Calculated properties

trigonal MgS₅Zn₄ (space group P3m1), at 600 K | DFT (r2SCAN) | lattice thermal conductivity within one 100 nm grain (a) 5.4 W/(m K) | lattice thermal conductivity within one 100 nm grain (b) 5.4 W/(m K) | lattice thermal conductivity within one 100 nm grain (c) 2.6 W/(m K)
monoclinic AgB₂O₆Sr₂ (space group C2/m), at 300 K | DFT (r2SCAN) | lattice thermal conductivity within one 100 nm grain (a) 1.1 W/(m K) | lattice thermal conductivity within one 100 nm grain (b) 2.8 W/(m K) | lattice thermal conductivity within one 100 nm grain (c) 2.4 W/(m K)
orthorhombic CaO₆Ru₂ (space group Pnma), at 600 K | DFT (r2SCAN) | lattice thermal conductivity within one 100 nm grain (a) 2.7 W/(m K) | lattice thermal conductivity within one 100 nm grain (b) 4.3 W/(m K) | lattice thermal conductivity within one 100 nm grain (c) 2.6 W/(m K)
trigonal MoS₂SeTeW (space group P3m1), at 300 K | r²SCAN+rVV10 (remark: metallic, and in good metals electrons carry most of the heat; the lattice part leaves out scattering by electrons, so may be too high) | lattice thermal conductivity within one 100 nm grain (a) 26 W/(m K) | lattice thermal conductivity within one 100 nm grain (b) 26 W/(m K) | lattice thermal conductivity within one 100 nm grain (c) 0.22 W/(m K)